Calculated properties

According to r2SCAN, Ba₂Sb₃AsP₂ [P1] has an average volume per atom of 31.3 A^3/atom.
According to LDA, the (110) face of MnFe₂Ga [Fm3̄m] (7.9 Å thin film) (remark: not the ground state) has a magnetic moment of 0.88 Bohr magnetons per atom.
According to PBEsol, Si substituting for In (site 3 of 3) in In3GaAl4As8 [Cm] (1 in 6) (remark: doubtful) has a total magnetic moment per cell of 0.364 Bohr magnetons and a largest local spin magnetic moment μ_spin of 0.055 Bohr magnetons.
At the LDA level, the (100) face of NiSi [Pmmn] (4.4 Å thin film) (remark: doubtful) shows a WF of 4.71 eV. Experimentally, NiSi (Pnma) has a work function of 4.82 eV.